DFT results

C13H15ClN2O4 in P-1 by r²SCAN+rVV10 => m*_DOS (electrons) 3.5 mₑ, conduction band effective density of states Nc at 300 K 1.7e+20 cm⁻³, ΔE to next CB 0.26 eV, hole mass 5.0 mₑ, density-of-states mass md* for holes 5.9 mₑ, valence band effective density of states Nv at 300 K 3.6e+20 cm⁻³
Y₈CN₃S₃ in R3̄m by r²SCAN => wavelength of the reflectance dip 410 nm, reflectance at the dip 16 %
Ga₄Ca₃Ge₄ in C2/m by r²SCAN => heat of formation -0.44 eV atom⁻¹
RuWB in C2/m by r²SCAN => electric field gradient Vzz at B 0.38 ×10²¹ V/m², EFG asymmetry parameter η at the B site 0.68, B NQCC (absolute value) 0.373 MHz, max. NQR freq. (B) 0.200 MHz
Pt₈Sr₂Ge in Amm2 by r²SCAN => Fermi-level density of states 0.48 per eV per atom
Cr₂Ba₂KF₁₁ in I4/mmm by r²SCAN+U => me* in the ab plane 7.3 mₑ, effective electron mass in the c direction 3.2 mₑ
MnSnF4 in C2/c by r²SCAN+U shifted to the HSE06 gap => n(0) 1.76, high-frequency dielectric constant 3.08, RI at 589 nm 1.80, double refraction at long wavelengths 0.014, double refraction for 589 nm light 0.015, Abbe number (νd) 26
PuCd₂MgO₆ in R3 by r²SCAN+U => average partial charge on magnesium by Bader partitioning 1.77 e, average partial charge on cadmium by Bader partitioning 1.32 e, average partial charge on plutonium by Bader partitioning 2.66 e, average partial charge on oxygen by Bader partitioning -1.18 e